First-principles data

1. RbLaSe2 (R-3m): PBE-1/2 PBE-1/2 lowest direct band gap minus fundamental band gap 0.21 eV